a-InGaZnO4, O atom (neighbours Ga at 1.84 Å (which has 3 O), In at 2.14 Å (6 O), In at 2.28 Å (6 O); 2.87 Å from the defect) at an O vacancy (charge +1; the missing O was bonded to 2 Ga and 1 Zn; nearest metals Ga at 1.8 Å, Ga at 1.8 Å, Zn at 2.4 Å, Ga at 3.9 Å and In at 3.9 Å); r²SCAN (remark: a learned potential made the glass; this form is never the stable one in HSE06); atomic s spin population ρs in the PAW sphere 0.004 electrons; np↑ − np↓ within the atomic PAW sphere 0.075 electrons